Simulation summary

| formula | symmetry | system | functional | remark | result |
|---|---|---|---|---|---|
| Cl:Si₀.₅Ge₀.₅(100)-(2×1) with both atoms of every dimer singly Cl-terminated | - | F atom (bonded to Si of the surface; F-surface Si 1.63 Å) of reacted F2 (split into 2 × F (on Si)), coverage 0.82 × 10¹⁴ cm⁻² | PBEsol ΔSCF on r2SCAN+rVV10 geometries | not checked against measurements; one random arrangement of the alloy; other products may be lower | ΔBE(F 1s) vs. F bonded to F in F₂(g) -5.45 eV |
| magnesia | Fm-3m | F replacing O neighboring Ga replacing Mg, charge 0, atom: F with 5 Mg at 1.86 to 2.22 Å, part of the defect | PBEsol ΔSCF on r2SCAN geometries | such values missed their lab check, which had only other elements | F 1s core-level binding energy shift relative to substitutional F on the O site in charge state +1 -1.63 eV |
| TiO₂(101) (anatase, clean surface) | - | F atom (in C4F6; bonded to C, and to Ti of the surface; F-C 1.32 Å, F-surface Ti 2.55 Å) of reacted hexafluorobutadiene (rearranged), coverage 0.86 × 10¹⁴ cm⁻² | HSE06 ΔSCF on r2SCAN+rVV10 geometries | not checked against measurements; other products may be lower | EB(F 1s) minus EB of F bonded to C in gaseous C₄F₆ (F–C 1.35 Å) 0.66 eV |
| clean W(110) surface | - | F atom (in F4W; bonded to W, and to W of the surface; F-W 1.98 Å, F-surface W 2.27 Å; one of 2 alike) of the adsorbed product of the step WF5* → WF4* + F* (earlier: WF6 dissociates at its bond to F), coverage 0.88 × 10¹⁴ cm⁻² | PBEsol ΔSCF on r2SCAN+rVV10 geometries | not checked against measurements; the product may have lower forms | ΔBE(F 1s) vs. F bonded to W in WF₆(g) (adsorbate-free surface work function Φ added) -3.46 eV |
| bare C54-TiSi2(001) | - | F atom (bonded to Si and Ti of the surface) of reacted SF4 (split into S (on Si and Ti), 3 × F (on Ti) and F (on Si and Ti)), coverage 0.64 per nm² | PBEsol ΔSCF on r2SCAN+rVV10 geometries | not checked against measurements; the thin slab distorts; the surface is metastable, as it has a lower form; other products may be lower | ΔEB(F 1s) + Φ(adsorbate-free surface), relative to the average over 4 F bonded to S in gaseous SF₄ -4.87 eV |
| pristine wurtzite ZnO(10-10) | - | F atom (in C5HF6O2; bonded to C; one of 6 alike) of reacted hexafluoroacetylacetone (enol) (split into C5HF6O2 (on Zn) and H (on O)), coverage 0.75 × 10¹⁴ cm⁻² | r2SCAN ΔSCF on r2SCAN+rVV10 geometries | not checked against measurements; other products may be lower | F 1s chemical shift relative to F bonded to C in gas-phase Hhfac, mean over 6 alike atoms -1.45 eV; initial-state part of the F 1s shift (relative to F bonded to C in gaseous Hhfac, a mean over 6 such atoms) -0.28 eV; final-state (screening) part of the F 1s shift (relative to F bonded to C in gaseous Hhfac, a mean over 6 such atoms) -1.17 eV |
| bare TiN(100) | - | F atom (bonded to Ti of the surface) of reacted hexafluoroacetylacetone (enol) (split into C5H2F5O2 (on Ti) and F (on Ti)), coverage 0.86 per nm² | RPBE ΔSCF on r2SCAN+rVV10 geometries | not checked against measurements; other products may be lower | core-level F 1s binding-energy shift (relative to F bonded to C in gaseous Hhfac, a mean over 3 such atoms, after adding the adsorbate-free surface's work function) -7.88 eV |
| clean monoclinic ZrO₂(-111) surface | - | F atom (bonded to S; one of 5 alike) of intact adsorbed SF6, coverage 0.75 × 10¹⁴ cm⁻² | HSE06 ΔSCF on r2SCAN+rVV10 geometries | not checked against measurements; less sure, as electrons probably drifted into a level that the hole pulls down | F 1s binding energy shift relative to F bonded to S in gas-phase SF₆ -0.34 eV |
| bare α-Al2O3(0001) | - | F atom (bonded to C) of intact adsorbed CH2F2, coverage 0.73 per nm² | r2SCAN ΔSCF on r2SCAN+rVV10 geometries | not checked against measurements | F 1s binding energy shift relative to F bonded to C in gas-phase CH₂F₂ 0.21 eV; ΔBE_initial(F 1s) vs. F bonded to C in CH₂F₂(g) 1.18 eV; electronic relaxation part of the fluorine 1s XPS shift, referenced to F attached to C in CH₂F₂ vapour -0.97 eV |
| hydroxylated monoclinic HfO2(-111), with 2.3 terminal OH, 2.3 bridging OH and 2.3 H2O per nm² | - | F atom (in C5HF6O2; bonded to C; one of 6 alike) of reacted hexafluoroacetylacetone (enol) (split into C5HF6O2 (on Hf) and H (on O)), coverage 0.76 per nm² | PBEsol ΔSCF on r2SCAN+rVV10 geometries | not checked against measurements; other products may be lower | F 1s chemical shift relative to F bonded to C in gas-phase Hhfac, mean over 6 alike atoms -1.17 eV |
| clean NiSi(010) surface (indexed in Pnma with b as the shortest axis) | - | F atom (bonded to Si of the surface; one of 2 alike) of reacted SF4 (split into F2S (on Ni) and 2 × F (on Si)), coverage 0.89 × 10¹⁴ cm⁻² | r2SCAN ΔSCF on r2SCAN+rVV10 geometries | not checked against measurements; the thin slab distorts; the surface is metastable, as it has a lower form; other products may be lower | ΔEB(F 1s) + Φ(adsorbate-free surface), relative to the average over 4 F bonded to S in gaseous SF₄ -4.22 eV; initial-state part of the F 1s shift (relative to F bonded to S in gaseous SF4, a mean over 4 such atoms, after adding the adsorbate-free surface's work function) -1.65 eV; final-state (screening) part of the F 1s shift (relative to F bonded to S in gaseous SF4, a mean over 4 such atoms, after adding the adsorbate-free surface's work function) -2.57 eV |